[r2SCAN] O vacancy with 2 added H atoms near the amorphous SiO2/amorphous InGaZnO4 interface, 0.8 Å from interface 1 on the amorphous InGaZnO4 side (remark: one site in one model; a lower structure may be missing; the passivant doesn't stay bonded at the defect; includes a wider rearrangement of the stack; an unsure charge correction; its depth differs with its charge; not checked against measurements): binding energy (positive if bound) relative to 2 separate atoms of interstitial H 4.1 Å into the amorphous SiO2, Fermi level at the VBM of amorphous InGaZnO4 = 2.21 eV, binding energy of 2 H atoms relative to separate interstitials 4.1 Å into amorphous SiO2 (positive if bound), Fermi level at the amorphous InGaZnO4 conduction-band edge = 2.21 eV